Computed values

With HSE06, we obtain for Cd1 Pb1 Se3 Sn1 in P3m1, trigonal a mean electron effective mass of 0.22 electron masses.

Calculations on Cd1 I6 In1 Rb1 in P312, trigonal with PBEsol yield a formation energy of -0.9 eV per atom.

With SevenNet-0 (machine-learned potential), we obtain for ScIn2AlN4 in Cmmm a shear modulus (Hill average) of 79.44 GPa, a Young's modulus (Hill average) of 209.2 GPa, a Poisson's ratio (Hill average) of 0.317, a longitudinal speed of sound in a polycrystal of 6.834 km/s, a transverse speed of sound in a polycrystal of 3.537 km/s and an elastic Debye temperature of 519.4 K.

Calculations on Al1 Ir1 Mo2 Ru4 in R-3m, rhombohedral with PBEsol yield a bulk modulus of 282 GPa.

Calculations on Ga1 Y1 Zn1 in P6_3mc, hexagonal (at 8 GPa) with PBEsol (remark: without LO-TO splitting) yield a highest zone-center phonon frequency of 248 cm⁻¹.

With HSE06, we obtain for Br4 K1 Na1 Tl2 in P2/m, monoclinic a calculated smallest direct gap of 3.896 eV.

Calculations on TiCoSi in P-62m (+2.4% uniaxial strain along [11-20]) with r2SCAN yield a lowest optical phonon at the zone centre (negative if imaginary) of 100.9 cm⁻¹.

Calculations on Au3 F5 H1 Li3 in Cm, monoclinic with r2SCAN yield a highest zone-centre vibration of the computed cell of 2241 cm⁻¹.

With HSE06, we obtain for BaCd2AgZn in I4mm (remark: without LO-TO splitting) a highest zone-center phonon frequency of 128 cm⁻¹.

Calculations on Hf3 Si5 in P-62m, hexagonal with MACE-MPA-0 (machine-learned potential) yield a volume of 17 Å³ per atom.

With HSE06, we obtain for Ge5 Si1 Sn2 in Cm, monoclinic a calculated band gap of 0.4 eV.

With PBEsol, we obtain for MnAgZnIn in P4mm (-2.25% uniaxial strain along [110]) (remark: doubtful: it relaxed to a cell whose proportions differ from the given one's by over 8%) a lowest optical phonon at the zone centre (negative if imaginary) of 72.52 cm⁻¹.

Calculations on Al8 Ta3 Y1 in R3m, rhombohedral with r2SCAN+SOC yield a volume of 17 Å³ per atom.

Calculations on Hf3 S1 Se5 in P31m, trigonal with evGW0@PBEsol yield a calculated band gap of 1.4 eV.

Calculations on Hg6S2SeTe3 in P3m1 with PET-OMat-S (machine-learned potential) yield a bulk modulus of 38 GPa.

Calculations on Ag1 Au1 Mg2 in Fm-3m, cubic (started as Fm-3m) with LAK yield a density of states within about 0.2 eV of the Fermi level of 0.262 states/eV per atom and a mean Fermi velocity of 13.24 10⁵ m/s.

Calculations on Ba2 Ge1 Se4 in Ama2, orthorhombic with PBEsol yield an elastic Debye temperature of 167.1 K.

Calculations on Ac2O3 (actinium(III) oxide) in P-3m1, trigonal (at 8 GPa) with HSE06 yield a calculated band gap of 5.3 eV.

Calculations on Fe1 Ge3 Ir4 in P4/mmm, tetragonal with WC yield a density of states within about 0.2 eV of the Fermi level of 0.908 states/eV per atom, a spin polarisation near the Fermi level of -32.36 % and a largest spin moment on one atom of 2.827 μB.

With LDA, we obtain for Pb2 Se3 Te1 Zn2 in Cm, monoclinic a hole mass (harmonic mean over directions) of 0.765 m_e.

With r2SCAN, we obtain for Co4 Ta1 W1 in Cmmm, orthorhombic (remark: doubtful: it relaxed to a cell whose proportions differ from the given one's by over 8%) a density of states within about 0.2 eV of the Fermi level of 0.693 states/eV per atom, a spin polarisation near the Fermi level of -24.21 %, a shear modulus (Hill average) of 77.23 GPa, a Young's modulus (Hill average) of 207.3 GPa, a largest spin moment on one atom of 1.611 μB and a Poisson's ratio (Hill average) of 0.342.

With PBEsol, we obtain for Li2LaScTe4 in P2/m (on the lattice of Li2LaYTe4) (remark: without LO-TO splitting) a highest zone-center phonon frequency of 237 cm⁻¹.

With SCAN, we obtain for N1 Ti1 V2 in P4/nmm, tetragonal a formation energy of -1.0 eV per atom.

Calculations on Au1 K1 Na2 Se2 in Pnnm, orthorhombic with HSE06 yield a lowest optical phonon at the zone centre (negative if imaginary) of 33.83 cm⁻¹.

Calculations on hexagonal gallium(II) sulfide with LDA (remark: without LO-TO splitting) yield a highest zone-center phonon frequency of 366 cm⁻¹. Experimentally, it has a highest zone-centre phonon of 360.7 cm⁻¹ (β, 298 K, A1g mode, Raman).

Calculations on Hf2TiN2 in R-3m (+1.12% shear strain between [0001] and [1-100]) with HSE03+SOC yield a calculated band gap of 0.0 eV.

With r2SCAN, we obtain for Al1 Au1 in Cm, monoclinic a volume of 17 Å³ per atom.

Calculations on BiAsO4 (bismuth(III) arsenate) in I4_1/a, tetragonal (-1.5% biaxial strain in the (110) plane) with vdW-DF3-opt2 yield a calculated band gap of 3.0 eV.

Calculations on Ag2 Mg4 Pd1 in R-3m, rhombohedral with SevenNet-0 (machine-learned potential) yield an elastic constant C44 of 15.20 GPa, a Poisson's ratio (Hill average) of 0.349, a longitudinal speed of sound in a polycrystal of 3.896 km/s, a transverse speed of sound in a polycrystal of 1.877 km/s and an elastic Debye temperature of 232.7 K.

Calculations on C1 N2 Ta3 in Amm2, orthorhombic with r2SCAN yield a resistivity at 300 K of 26 μΩ cm.

Calculations on Al1 Ca2 Ga1 O10 Ta2 in C2, monoclinic with HSE06 (remark: doubtful: it includes the strain energy of another functional's geometry) yield an energy of mixing from CaAlTaO5 and CaGaTaO5 in the C2/c structure of 0.646 meV/atom.

With HSE06, we obtain for As3 Ga4 In1 P2 in R3m, rhombohedral a formation energy of -0.4 eV per atom.